## MgCdHgSe3 in P3m1, +0.8% biaxial strain in the (11-20) plane
HSE06@PBE results
calculated electronic band gap: 0.99 eV

## CdHgSe2 in P3m1
DFT (PBE) results
calculated electronic band gap: 0.00 eV

## IrSi (iridium monosilicide) in P2_13, on the lattice of CoSi
DFT (PBEsol) results
calculated electronic band gap: 0.00 eV

## MgZnO2 in Pmmn, +1% biaxial strain in the (010) plane
HSE06@PBE results
calculated electronic band gap: 4.15 eV
measured: Mg0.5Zn0.5O (alloy): band gap 4.5 eV (film, metastable solid solution)